Calculated properties

Formula, Case, Functional, Remark, Result
bare Ru(0001), "reaction C5H7N2* + H2 → IMe + H* at a full inhibitor layer of 1,3-dimethylimidazol-2-ylidene (bound by IMe → C5H7N2* + ½ H2; 3.8 per nm²), 1.57 nm² cell, gas at 10 Pa", transition-state theory on optB88-vdW//r2SCAN+rVV10, r2SCAN+rVV10 missed its lab check on layers' densities and losses, activation energy from the local Arrhenius slope for gaseous product desorption at 250 °C 1.52 eV; log10(k_des/s⁻¹) of the gaseous product at 250 °C 4.9
amorphous SiO2 with 4.1 OH per nm², "bis(hexafluoroacetylacetonato)copper adsorbed, 2.90 nm² cell, gas at 10 Pa", transition-state theory on r2SCAN+rVV10, not checked against measurements; one patch of a glass that a learned potential made; the slab has a lower form, "common logarithm of the fraction of sites occupied by the intact molecule at equilibrium at 250 °C, disregarding reactions -2.0"
bare W(110), "WF6 adsorbed on a full inhibitor layer of butanethiol (bound by BuSH → C4H9S* + ½ H2; 6.1 per nm²), less one molecule per cell,, 1.48 nm² cell", transition-state theory on r2SCAN+rVV10, "not checked against measurements; the inhibitors move aside, over an unknown barrier; the reference layer relaxed to a lower form; with estimated vibrations", "Arrhenius activation energy for molecular desorption (400 °C) 1.90 eV; log₁₀ of the Arrhenius prefactor for desorption of the intact molecule, in s⁻¹, at 400 °C 17.7; log10 of the rate coefficient for molecular desorption in s⁻¹ at 250 °C -0.6; log10 of the rate coefficient for molecular desorption in s⁻¹ at 400 °C 3.5; log10 of the rate coefficient for molecular desorption in s⁻¹ at 550 °C 6.1"
a-HfO₂ with a surface OH coverage of 6.7 per nm², "reaction C7H5O2* + H* → PhCOOH at a full inhibitor layer of benzoic acid (bound by PhCOOH + OH* → C7H5O2* + H2O; 5.0 per nm²), 1.19 nm² cell", optB88-vdW//r2SCAN+rVV10, r2SCAN+rVV10 missed its lab check on layers' densities and losses; one patch of a glass that a learned potential made, "ΔE‡ 0.80 eV; energy of reaction to the adsorbed products 0.57 eV; E_rxn, separated final state 1.81 eV; byproduct desorption energy, E_des 1.25 eV"